Simulation summary

Q: What does r2SCAN+D3(BJ) give for Hf2NbTe6 (space group P-31m)?
A: The density of states within about 0.4 eV of the Fermi level is 0.511 states/eV per atom, the highest zone-centre vibration of the computed cell is 200.8 cm⁻¹ and the energy of mixing from HfTe2 and NbTe2 in the P-3m1 structure is 36.7 meV/atom.

Q: What does r2SCAN+D4 give for AlGa3PAsSb2 (space group Pm)?
A: The hole mass (harmonic mean over directions) is 0.133 m_e and the energy of mixing from Ga4PAsSb2 and Al4PAsSb2 in the Amm2 structure is 2.835 meV/atom.